First-principles data

DD-PBE0 on HSE06 geometries run on wurtzite gallium nitride, (Vac_N–Mg_Ga) defect complex, charge +1, spin 1/2, about Cs symmetry, nucleus: Ga with 3 N at 1.89 Å, 3.55 Å from the atom with the most spin (remark: this charge is never the stable one) finished: quadrupole coupling eQVzz/h of ⁶⁹Ga = 88.7 MHz, net spin on the atom (in its Voronoi cell) = 0.135 electrons
r2SCAN on HSE06 geometries run on beta-gallium oxide in C2/m, no. 12, N_i defect, charge 0, spin 1/2, about C1 symmetry, nucleus: Ga with 6 O at 1.90 to 2.07 Å, 2.72 Å from the atom with the most spin finished: quadrupole coupling eQVzz/h of ⁶⁹Ga = -13.0 MHz, net spin on the atom (in its Voronoi cell) = 0.013 electrons
PBEsol on HSE06 geometries run on IGZO in P2/m, technetium substituting for gallium, Ga and Zn ordered in rows, charge +3, spin 1/2, about Cs symmetry, nucleus: Ga with 4 O at 1.84 to 1.91 Å, 3.3 Å from the atom with the most spin finished: quadrupole coupling eQVzz/h of ⁶⁹Ga = 11.0 MHz, net spin on the atom (in its Voronoi cell) = 0.008 electrons
DD-PBE0 on HSE06 geometries run on α-quartz SiO2 in P3221, Ga on Si's site next to N on O's site, charge -1, spin 1/2, about C1 symmetry, nucleus: Ga with 3 O at 1.81 Å and 1 N at 1.87 Å, part of the defect, 1.87 Å from the atom with the most spin finished: quadrupole coupling eQVzz/h of ⁶⁹Ga = -15.0 MHz, net spin on the atom (in its Voronoi cell) = 0.002 electrons